| compound | space group | system | method | remark | result |
|---|---|---|---|---|---|
| TaWMo₃S₁₀ | Cm | two-dimensional (2D) nanosheet, thickness 1 layer | HSE12s | - | density of states N(E) averaged over approximately E_F ± 0.2 eV 0.170 states/eV per atom |
| Pt2ZnSi2 | C2/m | - | r2SCAN | - | density of states N(E) averaged over approximately E_F ± 0.2 eV 0.263 states/eV per atom |
| CoAl₃(0001) | P6₃/mmc | 3.7 Å thick film | HSE06 | - | density of states N(E) averaged over approximately E_F ± 0.2 eV 0.466 states/eV per atom; spin polarization around the Fermi energy 1.56 %; largest atomic spin magnetic moment 1.453 μB |
| Mg3Rh2NiIn3 | P-62m | (10-10) surface, 19.6 Å film | GAM | - | density of states N(E) averaged over approximately E_F ± 0.2 eV 0.473 states/eV per atom |
| SrMg₄Ag₂(0 0 1) | P4₂/mnm | 6.8 Å thick film | vdW-DF-C09 | doubtful | density of states N(E) averaged over approximately E_F ± 0.2 eV 0.502 states/eV per atom |
| Mg₄ZnGa | - | (110) thin film, roughly 12 angstroms thick | r2SCAN | doubtful | density of states N(E) averaged over approximately E_F ± 0.2 eV 0.411 states/eV per atom |
| Mn3Fe2Co | Cmm2 | - | HSE06 | doubtful: the run may have ended in a false, metastable or unconverged electronic or spin state | density of states N(E) averaged over approximately E_F ± 0.2 eV 0.429 states/eV per atom; spin polarization around the Fermi energy -34.17 %; largest atomic spin magnetic moment 3.579 μB |
| Rh₈Cu | I4/mmm | - | BEEF-vdW | - | density of states N(E) averaged over approximately E_F ± 0.2 eV 1.742 states/eV per atom |